Calculations on cleavage on the (101) plane of ZrAl3 (space group I4/mmm) (D023 structure, cut between atomic planes 0.49 Å apart, with Al outermost on both sides) with r2SCAN yield a traction (at a rigid opening of 1.05 Å) of 21.2 GPa, a traction (at a rigid opening of 1.4 Å) of 15.2 GPa, a traction (at a rigid opening of 1.9 Å) of 8.06 GPa, a traction (at a rigid opening of 2.6 Å) of 3.27 GPa and a traction (at a rigid opening of 3.6 Å) of 1.18 GPa. With r2SCAN, we obtain for cleavage along the (311) plane of Rh (space group No. 225) (cleaved between atomic layers spaced 1.15 Å apart) (remark: r2SCAN probably overstates the clean faces' magnetism) a traction (at a rigid opening of 1.05 Å) of 27.5 GPa, a traction (at a rigid opening of 1.4 Å) of 20.8 GPa, a traction (at a rigid opening of 1.9 Å) of 12.8 GPa, a traction (at a rigid opening of 2.6 Å) of 5.57 GPa and a traction (at a rigid opening of 3.6 Å) of 1.46 GPa. Calculations on cleavage on the (100) plane of CuAl2 (space group I4/mcm) (C16 structure, a cut that shares one atomic plane's atoms between the two sides, with Al outermost on both sides) with r2SCAN (remark: this cut was chosen for its relaxed work, and a flat one may break fewer bonds) yield a traction (at a rigid opening of 1.05 Å) of 16.5 GPa, a traction (at a rigid opening of 1.4 Å) of 12.1 GPa, a traction (at a rigid opening of 1.9 Å) of 6.94 GPa, a traction (at a rigid opening of 2.6 Å) of 3.43 GPa and a traction (at a rigid opening of 3.6 Å) of 1.46 GPa. Calculations on cleavage along the (110) plane of TiAl (space group No. 123) (Strukturbericht L1_0, initial layer spacing d = 1.41 Å across the cut, half-crystals ending in Al and Ti respectively) with r2SCAN (remark: r2SCAN probably overstates the clean faces' magnetism) yield a traction (at a rigid opening of 0.15 Å) of 10.7 GPa, a traction (at a rigid opening of 0.3 Å) of 17.4 GPa, a traction (at a rigid opening of 0.45 Å) of 20.7 GPa, a traction (at a rigid opening of 0.6 Å) of 23.0 GPa, a traction (at a rigid opening of 0.75 Å) of 23.7 GPa and a traction (at a rigid opening of 0.8 Å) of 23.6 GPa. With r2SCAN, we obtain for decohesion at a (111) layer of indium atoms substituting for copper in Cu (space group No. 225) (In coverage of the plane 18.09 atoms nm⁻² or 1 per primitive 1×1 cell, no net cell charge, cleavage through a 2.06 Å interlayer gap) a traction (at a rigid opening of 2.2 Å) of 1.99 GPa. With r2SCAN, we obtain for cleavage along the (11-20) plane of MoP (space group No. 187) (WC structure, interlayer spacing of 1.62 Å at the cut, mixed Mo/P termination on both faces) (remark: r2SCAN probably overstates the clean faces' magnetism) a traction (at a rigid opening of 0.15 Å) of 20.5 GPa, a traction (at a rigid opening of 0.3 Å) of 32.8 GPa, a traction (at a rigid opening of 0.45 Å) of 38.8 GPa, a traction (at a rigid opening of 0.6 Å) of 40.7 GPa, a traction (at a rigid opening of 0.8 Å) of 39.3 GPa and a traction (at a rigid opening of 1.05 Å) of 33.1 GPa. With r2SCAN, we obtain for cleavage along the (01-12) plane of LiTaO3 (space group No. 161) (isostructural with LiNbO3, split between atomic planes initially 1.03 Å apart, exposing Li on one face and O on the opposite face) a traction (at a rigid opening of 0.15 Å) of 16.1 GPa, a traction (at a rigid opening of 0.3 Å) of 23.1 GPa, a traction (at a rigid opening of 0.45 Å) of 25.2 GPa, a traction (at a rigid opening of 0.6 Å) of 24.6 GPa, a traction (at a rigid opening of 0.8 Å) of 21.5 GPa and a traction (at a rigid opening of 1.05 Å) of 17.3 GPa.